First-principles data

compound & case & theory & remark & result \\
\hline
amorphous InGaZnO4 (cooled at 270 K/ps) & O atom (neighbours Zn at 1.99 Å (which has 4 O), In at 2.03 Å (4 O), In at 2.09 Å (6 O)), defect-free, quenched sample 7, 1 eV broadening, energy scale calibrated to ZnO's measured peak & r2SCAN with half a core hole & not checked against measurements; a learned potential made the glass & X-ray absorption cross-section σ at O K-edge peak 1 of 2 1.14 Mb; maximum cross-section σ$_{max}$ of O K-edge absorption peak 2 of 2 0.98 Mb \\
amorphous In-Ga oxide (In:Ga = 1:5) & O atom (neighbours Ga at 1.88 Å (which has 4 O), Ga at 1.91 Å (5 O), Ga at 2.07 Å (5 O)), defect-free, quenched sample 3, 1 eV broadening, energy scale calibrated to ZnO's measured peak & r2SCAN with half a core hole & not checked against measurements; a learned potential made the glass & X-ray absorption cross-section σ at O K-edge peak 1 of 3 1.34 Mb; maximum cross-section σ$_{max}$ of O K-edge absorption peak 2 of 3 1.01 Mb; σ$_{abs}$ at the 3rd of 3 O K-edge peaks 0.50 Mb \\